First-principles data

formula, space group, functional, calculated Eg (direct) [eV]
BiHfLaO6, P312, HSE06, 3.739